Calculated properties

1. BOC(CH3)(CHC(CH3)(O)) adsorbed on Mo(321): rev-vdW-DF2 (remark: some starts fell apart, so it may be short-lived) net Bader charge on the adsorbate -1.51 e, work function change on adsorption (one adsorbate per 1.11 nm²) -0.40 eV, highest harmonic wavenumber of the adsorbate 3038 cm-1